First-principles data

| Crystal | Case | Theory | Remark | ΔE$_{B}$(In 1s, initial state) with respect to the pristine-film In average [eV] | Initial-state ΔBE(In 1s) vs. the same atom without the defect [eV] |
|---|---|---|---|---|---|
| InGaZnO$_{4}$ (amorphous, low density, 5.24 g/cm³) | In atom (bonded to 5 O; 3.49 Å from the defect) at an O vacancy holding two H (charge +2; as one H on metal and a hydroxyl; the missing O was bonded to 2 Ga and 1 Zn; nearest metals Ga at 1.9 Å, Ga at 1.9 Å, Zn at 2.6 Å, In at 3.6 Å and Ga at 3.8 Å) | r²SCAN | not checked against measurements; a learned potential made the glass; without the cell's charged background, about 0.2 eV higher per unit of positive charge; with the core hole its sign may differ | -0.10 | -0.14 |